[r2SCAN+rVV10] Ra4TeI5 (Immm): nearest neighbours (Ra–I) = 3.51 Å, nearest neighbours (Ra–Te) = 3.51 Å